Simulation summary

With HSE12, we obtain for Ag2W2NbMo3 in Pmm2 (under 3 GPa) (remark: doubtful: it relaxed to a cell whose proportions differ from the given one's by over 8%) a calculated energy gap of 0.00 eV.
With DFT (PBEsol), we obtain for BiSbSe3 in P-1 a total energy with respect to the P21/m-ordered phase of -1.863 meV per atom.